r²SCAN+rVV10 gives a slab model of the tetragonal ZrO2 (110) surface (P42/nmc, free-standing, 6 cation layers) (indexed on a 3.6 × 3.6 × 5.2 Å cell, with 2 NH3 taken up on each face per 26 Å² cell) (remark: not checked against measurements; it may have no barrier to the lower form; only metastable) a mean interplanar spacing of cation planes 1 and 2 over both film surfaces, indexed from each surface inwards of 2.452 Å, a mean interplanar spacing of cation planes 2 and 3 over both film surfaces, indexed from each surface inwards of 2.585 Å and a mean interplanar spacing of cation planes 3 and 4 over both film surfaces, indexed from each surface inwards of 2.532 Å.
r²SCAN+rVV10 gives a vacuum-separated HfO2 (101) slab containing 8 cation planes and constructed from the non-centrosymmetric orthorhombic structure (space group Pca2_1) (polar axis c, with 1 H2O taken up on each face and 1 × (H⁺ taken off on the positive face and H⁺ added on the negative face) per 36 Å² cell) (remark: not checked against measurements) an interlayer spacing between cation layers 1 and 2 (numbered from the positively polarized surface) of 1.640 Å, an interlayer spacing between cation layers 2 and 3 (numbered from the positively polarized surface) of 1.836 Å, an interlayer spacing between cation layers 3 and 4 (numbered from the positively polarized surface) of 1.822 Å, an interlayer spacing between cation layers 4 and 5 (numbered from the positively polarized surface) of 1.810 Å, an interlayer spacing between cation layers 5 and 6 (numbered from the positively polarized surface) of 1.795 Å and an interlayer spacing between cation layers 6 and 7 (numbered from the positively polarized surface) of 1.854 Å.
r²SCAN+rVV10 gives a free-standing (100) film of 6 cation layers cut from monoclinic (P21/c) Hf0.5Zr0.5O2 (Hf and Zr in alternate planes, 2×1 cell, bare) (remark: not checked against measurements) a mean interplanar spacing of cation planes 1 and 2 over both film surfaces, indexed from each surface inwards of 2.203 Å, a mean interplanar spacing of cation planes 2 and 3 over both film surfaces, indexed from each surface inwards of 2.797 Å and a mean interplanar spacing of cation planes 3 and 4 over both film surfaces, indexed from each surface inwards of 2.245 Å.